First-principles data

When wurtzite GaN with 2.08% Li and 4.17% Zr on the cation sublattice (stress-free, one quasi-random Ga45Zr2LiN48 cell, lowest unconstrained path found for polarization reversal in 48 formula units) is calculated with DFT (r2SCAN) (remark: not checked against measurements), the polarization reversal barrier is 104.2 meV per formula unit.
We ran DFT (r2SCAN) on ZrO2:Ca (Pca2₁, 3.12% cation-site substitution, 1.56% of O sites vacant for charge balance) ((001) film at +1% biaxial strain, one quasi-random Zr31CaO63 cell, lowest unconstrained path found for polarization reversal in 32 formula units) (remark: not checked against measurements) and found that its polarization reversal barrier is 18.3 meV per formula unit.
We ran DFT (r2SCAN) on w-GaN:Y with Y at 8.33% of cation sites ((0001) film at +2% biaxial strain, one quasi-random Ga44Y4N48 cell, uniform polarization reversal through the layered hexagonal structure) (remark: not checked against measurements) and found that its polarization reversal barrier is 416.7 meV per formula unit and its energy of the switched state relative to the initial state, with the dopant sites unchanged is 0.4 meV per formula unit.
We ran DFT-PBEsol on hexagonal wurtzite AlN ((0001) film at -2% biaxial strain, lowest unconstrained path found for polarization reversal in 48 formula units) (remark: not checked against measurements) and found that its polarization reversal barrier is 104.1 meV per formula unit.
We ran DFT (LDA) on Ce-doped polar orthorhombic Hf0.5Zr0.5O2 (Pca2₁) with Ce on 6.25% of cation sites ((111) film at +1% biaxial strain, one quasi-random Hf15Zr15Ce2O64 cell, lowest unconstrained path found for polarization reversal in 32 formula units) (remark: not checked against measurements; its saddle is one of uniform reversal) and found that its polarization reversal barrier is 37.4 meV per formula unit.
We ran DFT (r2SCAN) on wurtzite AlN with Ga on 66.7% of the cation sites (stress-free, one quasi-random Ga32Al16N48 cell, uniform polarization reversal through the layered hexagonal structure) (remark: not checked against measurements) and found that its polarization reversal barrier is 441.9 meV per formula unit and its energy of the switched state relative to the initial state, with the dopant sites unchanged is 0.1 meV per formula unit.
When wurtzite GaN with Zn on 33.3% of the cation sites and Ta on 16.7% of the cation sites (stress-free, one quasi-random Ga24Zn16Ta8N48 cell, uniform polarization reversal through the layered hexagonal structure) is calculated with DFT-PBEsol (remark: not checked against measurements), the polarization reversal barrier is 196.8 meV per formula unit, the energy of the switched state relative to the initial state, with the dopant sites unchanged is -6.5 meV per formula unit and the spontaneous polarization P_s (half the switched charge along c) is 121.4 μC/cm2.
We ran DFT (LDA) on Ti-doped polar orthorhombic ZrO2 (Pca2₁) with Ti on 6.25% of cation sites ((001) film at -1% biaxial strain, one quasi-random Zr30Ti2O64 cell, uniform polarization reversal through the tetragonal structure) (remark: not checked against measurements) and found that its polarization reversal barrier is 40.4 meV per formula unit, its energy of the switched state relative to the initial state, with the dopant sites unchanged is 2.6 meV per formula unit and its spontaneous polarization P_s (half the switched charge along c) is 60.1 μC/cm2.
We ran DFT (r2SCAN) on HfO2:Ba (Pca2₁, 3.12% cation-site substitution, 1.56% of O sites vacant for charge balance) ((111) film at +1% biaxial strain, one quasi-random Hf31BaO63 cell, uniform polarization reversal with oxygen crossing the cation planes, through Pbcm) (remark: not checked against measurements) and found that its polarization reversal barrier is 174.8 meV per formula unit, its energy of the switched state relative to the initial state, with the dopant sites unchanged is 1.3 meV per formula unit and its spontaneous polarization P_s (half the switched charge along c) is 68.1 μC/cm2.
We ran r2SCAN+rVV10 on polar orthorhombic (Pca21) Hf0.5Zr0.5O2 ((111) film at -1% biaxial strain, one quasi-random Hf16Zr16O64 cell, uniform polarization reversal through the tetragonal structure) (remark: not checked against measurements) and found that its polarization reversal barrier is 62.5 meV per formula unit, its spontaneous polarization P_s (half the switched charge along c) is 56.0 μC/cm2 and its out-of-plane spontaneous polarization is 33.0 μC/cm2.
When orthorhombic Pca2_1 ZrO2 with Al and Y on 3.12% and 3.12% of the cation sites and compensating V_O on 1.56% of the O sites (stress-free, one quasi-random Zr30AlYO63 cell, lowest unconstrained path found for polarization reversal in 32 formula units) is calculated with DFT-PBEsol (remark: not checked against measurements), the polarization reversal barrier is 15.9 meV per formula unit.
When wurtzite GaN with Sc on 25% of the cation sites ((0001) film at +3% biaxial strain, one quasi-random Ga36Sc12N48 cell, lowest unconstrained path found for polarization reversal in 48 formula units) is calculated with DFT (LDA) (remark: not checked against measurements), the polarization reversal barrier is 73.6 meV per formula unit.
When wurtzite AlN with 8.33% Ca and 8.33% Si on the cation sublattice (stress-free, one quasi-random Al40Ca4Si4N48 cell, lowest unconstrained path found for polarization reversal in 48 formula units) is calculated with DFT (r2SCAN) (remark: not checked against measurements), the polarization reversal barrier is 76.9 meV per formula unit.
When HfO2:(Lu,Nb) in the polar Pca2₁ phase, on 6.25% and 6.25% of cation sites respectively (stress-free, one quasi-random Hf28Lu2Nb2O64 cell, lowest unconstrained path found for polarization reversal in 32 formula units) is calculated with r2SCAN+rVV10 (remark: not checked against measurements), the polarization reversal barrier is 57.6 meV per formula unit.
When ZrO2:Sc (Pca2₁, 6.25% cation-site substitution, 1.56% of O sites vacant for charge balance) ((001) film at -2% biaxial strain, one quasi-random Zr30Sc2O63 cell, lowest unconstrained path found for polarization reversal in 32 formula units) is calculated with DFT-PBEsol (remark: not checked against measurements; the path passes a structure below both polar states), the polarization reversal barrier is 24.5 meV per formula unit.
When Ce-doped polar orthorhombic ZrO2 (Pca2₁) with Ce on 6.25% of cation sites ((111) film at -3% biaxial strain, one quasi-random Zr30Ce2O64 cell, lowest unconstrained path found for polarization reversal in 32 formula units) is calculated with DFT (r2SCAN) (remark: not checked against measurements; the path passes a structure below both polar states), the polarization reversal barrier is 3.8 meV per formula unit.
When polar orthorhombic HfO2 (space group Pca2_1) with 6.25% of the cations replaced by Y and 3.12% of the anions replaced by F (stress-free, one quasi-random Hf30Y2O62F2 cell, uniform polarization reversal through the tetragonal structure) is calculated with HSE06 on r2SCAN+rVV10 geometries (remark: not checked against measurements; the tetragonal structure is distorted), the polarization reversal barrier is 74.9 meV per formula unit.
When wurtzite GaN with 8.33% Sr and 8.33% Zr on the cation sublattice (stress-free, one quasi-random Ga40Sr4Zr4N48 cell, uniform polarization reversal through the layered hexagonal structure) is calculated with r2SCAN+rVV10 (remark: not checked against measurements), the polarization reversal barrier is 383.1 meV per formula unit, the energy of the switched state relative to the initial state, with the dopant sites unchanged is 20.7 meV per formula unit and the spontaneous polarization P_s (half the switched charge along c) is 122.9 μC/cm2.
When polar orthorhombic ZrO2 (space group Pca2_1) with 6.25% of the cations replaced by Ga and 3.12% of the anions replaced by F (stress-free, one quasi-random Zr30Ga2O62F2 cell, uniform polarization reversal through the tetragonal structure) is calculated with HSE06 on r2SCAN+rVV10 geometries (remark: not checked against measurements), the polarization reversal barrier is 36.0 meV per formula unit.
When HfO2:(La,Nb) in the polar Pca2₁ phase, on 6.25% and 6.25% of cation sites respectively (stress-free, one quasi-random Hf28La2Nb2O64 cell, uniform polarization reversal with oxygen crossing the cation planes, through Pbcm) is calculated with DFT-PBEsol (remark: not checked against measurements), the polarization reversal barrier is 147.3 meV per formula unit, the energy of the switched state relative to the initial state, with the dopant sites unchanged is 2.0 meV per formula unit and the spontaneous polarization P_s (half the switched charge along c) is 68.1 μC/cm2.
We ran DFT (r2SCAN) on Sc-doped, O-deficient Pca2_1 HfO2 with Sc on 6.25% of cation sites and O vacancies on 1.56% (charge-compensating) plus 1.56% (uncompensated) of the O sites (stress-free, one quasi-random Hf30Sc2O62 cell, uniform polarization reversal with the polar and spacer layers swapping roles) (remark: not checked against measurements; another path to the same state is lower) and found that its polarization reversal barrier is 81.5 meV per formula unit.
We ran DFT (r2SCAN) on wurtzite GaN with 33.3% Mg and 16.7% Nb on the cation sublattice (stress-free, one quasi-random Ga24Mg16Nb8N48 cell, uniform polarization reversal through the layered hexagonal structure) (remark: not checked against measurements) and found that its polarization reversal barrier is 129.4 meV per formula unit, its energy of the switched state relative to the initial state, with the dopant sites unchanged is -6.3 meV per formula unit and its spontaneous polarization P_s (half the switched charge along c) is 117.8 μC/cm2.
When HfO2:Dy (Pca2₁, 6.25% cation-site substitution, 1.56% of O sites vacant for charge balance) (stress-free, one quasi-random Hf30Dy2O63 cell, uniform polarization reversal through the tetragonal structure) is calculated with r2SCAN+rVV10 (remark: not checked against measurements; the tetragonal structure is distorted), the polarization reversal barrier is 67.8 meV per formula unit, the energy of the switched state relative to the initial state, with the dopant sites unchanged is 19.5 meV per formula unit and the spontaneous polarization P_s (half the switched charge along c) is 49.1 μC/cm2.
When w-GaN:B with B at 12.5% of cation sites (stress-free, one quasi-random Ga42B6N48 cell, lowest unconstrained path found for polarization reversal in 48 formula units) is calculated with DFT (r2SCAN) (remark: not checked against measurements), the polarization reversal barrier is 105.9 meV per formula unit.
We ran DFT-PBEsol on polar orthorhombic (Pca21) ZrO2 with Sr on 3.12% of the cation sites and compensating vacancies on 1.56% of the O sites ((001) film at 0% biaxial strain, one quasi-random Zr31SrO63 cell, uniform polarization reversal with the polar and spacer layers swapping roles) (remark: not checked against measurements) and found that its polarization reversal barrier is 44.9 meV per formula unit, its energy of the switched state relative to the initial state, with the dopant sites unchanged is 20.5 meV per formula unit and its spontaneous polarization P_s (half the switched charge along c) is 49.5 μC/cm2.
When HfO2:(La,Ta) in the polar Pca2₁ phase, on 3.12% and 3.12% of cation sites respectively (stress-free, one quasi-random Hf30LaTaO64 cell, uniform polarization reversal with the polar and spacer layers swapping roles) is calculated with DFT (LDA) (remark: not checked against measurements; another path to the same state is lower), the polarization reversal barrier is 120.6 meV per formula unit.
We ran DFT-PBEsol on Ti-doped polar orthorhombic Hf0.5Zr0.5O2 (Pca2₁) with Ti on 6.25% of cation sites ((001) film at +2% biaxial strain, one quasi-random Hf15Zr15Ti2O64 cell, uniform polarization reversal with oxygen crossing the cation planes, through Pbcm) (remark: not checked against measurements) and found that its polarization reversal barrier is 153.2 meV per formula unit, its energy of the switched state relative to the initial state, with the dopant sites unchanged is 0.5 meV per formula unit and its spontaneous polarization P_s (half the switched charge along c) is 73.7 μC/cm2.
When polar orthorhombic Hf0.5Zr0.5O2 (space group Pca2_1) with 6.25% of the cations replaced by La and 3.12% of the anions replaced by F (stress-free, one quasi-random Hf15Zr15La2O62F2 cell, uniform polarization reversal with the polar and spacer layers swapping roles) is calculated with DFT (r2SCAN) (remark: not checked against measurements; another path to the same state is lower), the polarization reversal barrier is 61.3 meV per formula unit.
We ran DFT-PBEsol on wurtzite AlN with 16.7% Mg and 16.7% Si on the cation sublattice (stress-free, one quasi-random Al32Mg8Si8N48 cell, lowest unconstrained path found for polarization reversal in 48 formula units) (remark: not checked against measurements) and found that its polarization reversal barrier is 80.6 meV per formula unit.
We ran HSE06 on r2SCAN+rVV10 geometries on w-ZnO:Mg with Mg at 50% of cation sites (stress-free, one quasi-random Zn24Mg24O48 cell, lowest unconstrained path found for polarization reversal in 48 formula units) (remark: not checked against measurements; its saddle is one of uniform reversal) and found that its polarization reversal barrier is 45.2 meV per formula unit.
We ran DFT (LDA) on HfO2:Mg (Pca2₁, 3.12% cation-site substitution, 1.56% of O sites vacant for charge balance) ((001) film at +3% biaxial strain, one quasi-random Hf31MgO63 cell, uniform polarization reversal with the polar and spacer layers swapping roles) (remark: not checked against measurements) and found that its polarization reversal barrier is 14.2 meV per formula unit, its energy of the switched state relative to the initial state, with the dopant sites unchanged is 10.7 meV per formula unit and its spontaneous polarization P_s (half the switched charge along c) is 44.1 μC/cm2.
When ZrO2:(In,Ta) in the polar Pca2₁ phase, on 12.5% and 12.5% of cation sites respectively (stress-free, one quasi-random Zr24In4Ta4O64 cell, uniform polarization reversal with oxygen crossing the cation planes, through Pbcm) is calculated with r2SCAN+rVV10 (remark: not checked against measurements), the polarization reversal barrier is 126.7 meV per formula unit, the energy of the switched state relative to the initial state, with the dopant sites unchanged is 1.5 meV per formula unit and the spontaneous polarization P_s (half the switched charge along c) is 67.6 μC/cm2.